Computed values

crystal & system & method & isotropic ¹³C hyperfine coupling constant [MHz] & dipolar ¹³C hyperfine coupling constant T (A∥ = a_iso + 2T) [MHz] & atomic spin population (Voronoi partitioning) [electrons] \\
\hline
4H-SiC & Si antisite on the C site adjacent to substitutional vanadium on the Si site, 4H polytype, charge 0, spin 1/2, on the quasi-cubic site of C and the quasi-cubic site of Si, about C1 symmetry, nucleus: C with 3 Si at 1.85 to 1.86 Å and 1 V at 1.97 Å, 1.97 Å from the atom with the most spin & DD-PBE0 on HSE06 geometries & -12.6 & 2.45 & 0.008 \\